Computed values

At the GGA-PBEsol level, cubic CsRbPtCl$_6$ [F$\bar{4}$3m, cubic] shows a static permittivity of 6.2.